DFT results

compound & space group & case & functional & remark & calculated energy gap [eV] \\
\hline
NbSnSe$_4$ & C2/m & freestanding sheet, N = 2 layers & r2SCAN meta-GGA & - & 0.00 \\
FeCo$_4$Pt & - & slab model of the (10$\bar{1}$0) surface, about 10 Å thick, with nickel in place of the outermost cobalt & HSE06 hybrid DFT & - & 0.00 \\
Ba$_2$BiSb$_3$O$_8$ & Cm & - & HSE06+D3(BJ) & - & 3.98 \\
Fe$_2$Nb$_2$O$_7$ & C2/m & - & PBEsol+DMFT & - & 1.61 \\
Ti$_3$PdNi$_3$P$_4$ & Pm & - & HSE06 hybrid DFT & - & 0.00 \\
TaNb2Al9 & C2/m & (100) surface, 8.6 Å film & TASK & - & 0.00 \\
(11$\bar{2}$0) CsGeSbBr$_6$ surface & P312 & t$_{film}$ = 7.2 Å & HSE06 hybrid DFT & - & 3.55 \\
Ba2PdAu6Si & R-3m & - & r2SCAN meta-GGA & - & 0.00 \\
(0 1 0) BeZn$_3$SeTe$_3$ surface & Cm & t$_{film}$ = 6.2 Å & PBEsol+D3(BJ) & - & 2.18 \\
(100) MgAuCu2 surface & I4/mmm & 5.8 Å thick film & HSE06 hybrid DFT & - & 0.00 \\
(1 1 0) CoPtNi$_3$Al$_3$ surface & P4mm & t$_{film}$ = 6.0 Å & HSE06 hybrid DFT & - & 0.00 \\
SrInAlTe4 & P4/nbm & (100) surface, 4.1 Å film & r2SCAN meta-GGA & - & 2.02 \\
(1 0 1) Ti$_6$CBi$_2$ surface & I4/mmm & t$_{film}$ = 4.8 Å & HSE06 hybrid DFT & doubtful & 0.37 \\
(1 1 0) Rh$_3$Ni surface & Pmmm & t$_{film}$ = 4.3 Å & HSE06 hybrid DFT & - & 0.00 \\
(0 1 0) MoRuAl$_4$ surface & Cmmm & t$_{film}$ = 8.5 Å & LDA (VWN) & - & 0.00 \\
hexagonal LaH3O3 & P63/m & - & r²SCAN+D3(BJ)+SOC & - & 4.32 \\
(0001) MgIn$_6$Sn$_2$ surface & P$\bar{3}$m1 & t$_{film}$ = 9.9 Å & mTASK & - & 0.00 \\
(1 1 0) Hf$_2$MoRu surface & P4/mmm & t$_{film}$ = 9.1 Å & HSE06 hybrid DFT & - & 0.00 \\
(1 0 0) ordered Mg$_{0.4}$Zn$_{0.6}$Se surface & I$\bar{4}$m2 & t$_{film}$ = 8.1 Å & HSE06 hybrid DFT & - & 3.15 \\
In3Ga3P2As4 & Pm & - & B3LYP & - & 1.20 \\
LiBaP & P$\bar{6}$m2 & - & HSE06 hybrid DFT & - & 1.37 \\
V2Co2PtNi3 & I4mm & - & HSE06 hybrid DFT & - & 0.00 \\
RbK2Br3 & P1 & - & DSH & - & 7.55 \\
ordered Cs$_{0.5}$Rb$_{0.5}$InO & Cm & - & HSE03+SOC & - & 1.15 \\